Simulation summary

Within r2SCAN+DMFT at 600 K, paramagnetic, W2MnB2 (P4/mbm, #127) (double counting: following, bands: r2scan, kelvin: 600) is found to have a paramagnet's gap by DMFT of 0.0 eV and a largest instantaneous local moment along one axis by DMFT of 2.298 μB.